Computed values

crystal	symmetry	case	theory	remark	E_vac − EF [eV]	observed
RhSb	-	(001) film, t ≈ 10 Å, outermost Sb atoms replaced with As	HISS	-	5.14	-
TaRu3Ge2	-	(101) film, thickness ≈ 11 Å, indices referred to the ordered cell, Pd substituted for the outermost Ru	HSE06 hybrid DFT	-	4.76	-
In2Te	-	(100) film, t ≈ 9 Å, outermost In atoms replaced with Ag	SOGGA	-	4.67	-
LaIrSn	P-62m	(10-10) surface, 19.3 Å film	HSE06 hybrid DFT	-	2.84	-
LuHCl	No. 166	sheet, layer number N = 1	vdW-DF-cx	-	3.20	-
(110)-oriented Cs2CrF6 surface	No. 225	film thickness 6.3 Å	GGA-PBEsol	-	5.50	-
(11-20)-oriented TiPdGe surface	No. 186	film thickness 8.4 Å	r2SCAN meta-GGA	-	4.37	-
(110)-oriented Sc5Pd4Al surface	No. 123	film thickness 9.3 Å	r2SCAN meta-GGA	-	3.65	-
(100)-oriented Cu3Ge surface	No. 139	film thickness 11.0 Å	r²SCAN+SOC	-	4.67	Cu3Ge (Pmmn): work function 4.47 eV (epitaxial film on sapphire, average value, Kelvin probe force microscopy)
MnRuIrGe	F-43m	(110) surface, 4.2 Å film	r2SCAN meta-GGA	doubtful	4.47	-
(10-10)-oriented Cu3Al surface	No. 194	film thickness 8.9 Å	vdW-DF-C09	doubtful	4.42	-
(110)-oriented PdAl4Si surface	No. 141	film thickness 10.5 Å	GGA-PBEsol	-	4.44	-
(10-10)-oriented Sr2NiCu surface	No. 194	film thickness 3.6 Å	HSE06 hybrid DFT	-	3.20	-
Zr3Ni4Si2	P-62m	(10-10) surface, 21.8 Å film	r²SCAN+rVV10	-	3.87	-
(010)-oriented Pt5Cu7 surface	No. 12	film thickness 12.1 Å	r²SCAN+SOC	-	4.78	-
Y2Mo2Ge2C	C2/m	(100) surface, 9.2 Å film	HSE06 hybrid DFT	-	3.39	-
(11-20)-oriented LaPdAuIn surface	No. 160	film thickness 9.4 Å	GGA-PBEsol	-	3.72	-
(100)-oriented Ag2ZnIn surface	No. 139	film thickness 4.1 Å	HSE06 hybrid DFT	doubtful	3.89	-
HfSTe	No. 6	sheet, layer number N = 1	rev-vdW-DF2	-	5.04	-
(11-20)-oriented YAuSi surface	No. 186	film thickness 6.4 Å	MVS	-	4.33	-
(10-10)-oriented NiZn2Al6 surface	No. 189	film thickness 17.9 Å	r2SCAN meta-GGA	-	4.50	-
(100)-oriented YTaGe surface	No. 129	film thickness 10.0 Å	r²SCAN+SOC	-	3.76	-
Sc2HfIn3	P4/mmm	(101) surface, 12.2 Å film	HSE12s	-	3.67	-
(001)-oriented TiNb5Mo6 surface	No. 71	film thickness 6.8 Å	HSE06 hybrid DFT	-	4.75	-
InBiS2	-	(100) film, about 12 Å thick (on the ordered crystal's own axes), with Se for the outermost S	r2SCAN meta-GGA	doubtful	4.51	-
ZrSnS2Se2	No. 12	sheet, number of layers: 3	DFT-LDA	doubtful	6.39	-
(001)-oriented LaPdIn2 surface	No. 63	film thickness 18.7 Å	HSE06 hybrid DFT	-	3.88	-
Pd2Au8Ag	-	(110) film, approximately 8 Å thick, indexed in the unit cell of the ordered structure	vdW-DF-cx	-	4.89	-
(10-10)-oriented Co2Ni2Cu surface	No. 164	film thickness 8.5 Å	r2SCAN meta-GGA	-	4.31	-
(10-10)-oriented NbTi2C3 surface	No. 164	film thickness 5.3 Å	r²SCAN+SOC	-	3.92	-
(100)-oriented Pt3Pd7 surface	No. 12	film thickness 13.7 Å	DFT-LDA	-	5.22	-
SnGeIn4Te8	No. 12	sheet, layer number N = 1	HISS	doubtful: this k-mesh is coarse for a metal	5.37	-